According to HSE06, the silicon–magnesium complex (Si<sub>Al</sub>–Mg<sub>Al</sub>) in theta-Al<sub>2</sub>O<sub>3</sub> (charge +1, spin 1/2, on the Al site with 4 O at a mean 1.77 Å and the Al site with 6 O at a mean 1.93 Å, about C1 symmetry, nucleus: Al with 4 O at 1.73 to 1.83 Å, 1.83 Å from the atom with the most spin) (remark: HSE06, which gave the structure, may spread the hole too far; the isotropic part lacks core polarization) has a smallest-magnitude principal component of A(²⁷Al) of -20.3 MHz, a principal ²⁷Al hyperfine coupling of second-largest magnitude of -23.9 MHz and an aluminum-27 A-tensor principal value with the largest magnitude of -24.1 MHz.
At the HSE06 level, the titanium–silicon complex (Ti<sub>Al</sub>–Si<sub>Al</sub>) in wurtzite AlN (charge 0, spin 1, about C1 symmetry, nucleus: Al with 4 N at 1.83 to 1.90 Å, 3.16 Å from the atom with the most spin) (remark: the isotropic part lacks core polarization) shows a smallest-magnitude principal component of A(²⁷Al) of 10.0 MHz, a principal ²⁷Al hyperfine coupling of second-largest magnitude of 10.5 MHz and an aluminum-27 A-tensor principal value with the largest magnitude of 12.8 MHz.